Computed values

compound  system  functional  remark  result
Si(111), with one OH on each top Si atom  Mo atom (in Cl2MoO2; bonded to 2 O and 2 Cl, and to 2 O of the surface) of reacted MoO2Cl2 (split into Cl2MoO (on O) and O (on Si)), coverage 0.87 per nm²  PBEsol ΔSCF on r2SCAN+rVV10 geometries  not checked against measurements; an idealized termination; other products may be lower; less sure, as electrons probably drifted into a level that the hole pulls down; less sure for a transition metal in a compound  Mo 3d5/2 BE shift relative to gas-phase MoO<sub>2</sub>Cl<sub>2</sub> (Mo bonded to 2 O and 2 Cl) -4.94 eV
hydroxylated β-Ga<sub>2</sub>O<sub>3</sub>(010) surface with 5.8 terminal and 5.8 bridging OH groups per nm²  Mo atom (in F6Mo; bonded to 6 F, and to O of the surface) of reacted MoF6 (split into F5MoO (with O from the slab, on Ga) and F (on Ga)), coverage 0.73 per nm²  PBEsol ΔSCF on r2SCAN+rVV10 geometries  not checked against measurements; other products may be lower; less sure, as electrons probably drifted into a level that the hole pulls down; less sure for a transition metal in a compound  Mo 3d5/2 BE shift from Mo with 6 bonded F neighbors in MoF<sub>6</sub> vapor -4.20 eV